Calculated properties

MgZn6Al2 (space group Immm) was studied in r2SCAN, where its reflectance (450 nm) equals 82 %, its reflectance (550 nm) equals 82 %, its reflectance (633 nm) equals 83 % and its reflectance (650 nm) equals 83 %.
LaPd7Cu5 (space group Imm2, no. 44) was studied in r2SCAN, where its reflectance (450 nm) equals 52 %, its reflectance (550 nm) equals 54 %, its reflectance (633 nm) equals 57 % and its reflectance (650 nm) equals 57 %.
MnAu5Zn4 (space group P4/mmm, no. 123) was studied in r2SCAN, where its reflectance (450 nm) equals 60 %, its reflectance (550 nm) equals 63 %, its reflectance (633 nm) equals 75 % and its reflectance (650 nm) equals 78 %.
Pd4Ag2Au3 (space group C2/m, no. 12) was studied in r2SCAN, where its reflectance (450 nm) equals 53 %, its reflectance (550 nm) equals 58 %, its reflectance (633 nm) equals 61 % and its reflectance (650 nm) equals 61 %.
Within r2SCAN, PdCu5Au6 (space group Immm, no. 71) is found to have a reflectance (450 nm) of 51 %, a reflectance (550 nm) of 62 %, a reflectance (633 nm) of 66 % and a reflectance (650 nm) of 68 %.
Within r2SCAN, Ir2B (space group Fdd2, no. 43) is found to have a reflectance (450 nm) of 51 %, a reflectance (550 nm) of 55 %, a reflectance (633 nm) of 56 % and a reflectance (650 nm) of 57 %.
Within r2SCAN, Sc6Ag5Zn (space group Cmmm, no. 65) is found to have a reflectance (450 nm) of 39 %, a reflectance (550 nm) of 34 %, a reflectance (633 nm) of 44 % and a reflectance (650 nm) of 46 %.
Within r2SCAN, Sc4AuSiC2 (space group P-6m2, no. 187) is found to have a reflectance (450 nm) of 57 %, a reflectance (550 nm) of 55 %, a reflectance (633 nm) of 55 % and a reflectance (650 nm) of 54 %.
Ti2TaP2 (space group P4/mbm, no. 127) was studied in r2SCAN, where its reflectance (450 nm) equals 47 %, its reflectance (550 nm) equals 49 %, its reflectance (633 nm) equals 55 % and its reflectance (650 nm) equals 57 %.
Within r2SCAN, Pt3Zn8 (space group C2/m, no. 12) is found to have a reflectance (450 nm) of 55 %, a reflectance (550 nm) of 52 %, a reflectance (633 nm) of 56 % and a reflectance (650 nm) of 58 %.
ScNi6Cu6 (space group Immm, no. 71) was studied in r2SCAN, where its reflectance (450 nm) equals 59 %, its reflectance (550 nm) equals 58 %, its reflectance (633 nm) equals 62 % and its reflectance (650 nm) equals 62 %.
Within r2SCAN, Nb2Fe3Sn (space group P63/mmc) is found to have a reflectance (450 nm) of 51 %, a reflectance (550 nm) of 55 %, a reflectance (633 nm) of 54 % and a reflectance (650 nm) of 54 %.
Within r²SCAN+rVV10, InGaBi (space group I4mm, no. 107) is found to have a reflectance (450 nm) of 85 %, a reflectance (550 nm) of 82 %, a reflectance (633 nm) of 80 % and a reflectance (650 nm) of 80 %.
Ni2GeSi (space group Pmn21, no. 31) was studied in r2SCAN, where its reflectance (450 nm) equals 48 %, its reflectance (550 nm) equals 54 %, its reflectance (633 nm) equals 53 % and its reflectance (650 nm) equals 53 %.
La2Pd4InAl3 (space group P-4m2) was studied in r2SCAN, where its reflectance (450 nm) equals 45 %, its reflectance (550 nm) equals 61 %, its reflectance (633 nm) equals 67 % and its reflectance (650 nm) equals 69 %.
Within r2SCAN, LaIrZnAl (space group R3m) is found to have a reflectance (450 nm) of 48 %, a reflectance (550 nm) of 46 %, a reflectance (633 nm) of 58 % and a reflectance (650 nm) of 59 %.
Within r2SCAN, LaPdZn6 (space group P4/mmm, no. 123) is found to have a reflectance (450 nm) of 62 %, a reflectance (550 nm) of 73 %, a reflectance (633 nm) of 72 % and a reflectance (650 nm) of 72 %.
Ca4MgPd5 (space group P4/mmm, no. 123) was studied in r2SCAN, where its reflectance (450 nm) equals 52 %, its reflectance (550 nm) equals 64 %, its reflectance (633 nm) equals 74 % and its reflectance (650 nm) equals 74 %.
Sc2ZnGa3 (space group P3m1, no. 156) was studied in r2SCAN, where its reflectance (450 nm) equals 51 %, its reflectance (550 nm) equals 53 %, its reflectance (633 nm) equals 57 % and its reflectance (650 nm) equals 57 %.
ScAuGa (space group Pnma, no. 62) was studied in r2SCAN, where its reflectance (450 nm) equals 43 %, its reflectance (550 nm) equals 47 %, its reflectance (633 nm) equals 49 % and its reflectance (650 nm) equals 50 %.
Sc5HfCu6 (space group Cmmm, no. 65) was studied in r2SCAN, where its reflectance (450 nm) equals 31 %, its reflectance (550 nm) equals 39 %, its reflectance (633 nm) equals 46 % and its reflectance (650 nm) equals 48 %.
Within r2SCAN, LaYRh6B4 (space group Pmmm, no. 47) is found to have a reflectance (450 nm) of 45 %, a reflectance (550 nm) of 50 %, a reflectance (633 nm) of 56 % and a reflectance (650 nm) of 58 %.
Within r2SCAN, Ba3Mg4In2 (space group C2/m, no. 12) is found to have a reflectance (450 nm) of 51 %, a reflectance (550 nm) of 48 %, a reflectance (633 nm) of 55 % and a reflectance (650 nm) of 56 %.
Within r2SCAN, BaRh6B4 (space group P6/mmm) is found to have a reflectance (450 nm) of 41 %, a reflectance (550 nm) of 49 %, a reflectance (633 nm) of 54 % and a reflectance (650 nm) of 55 %.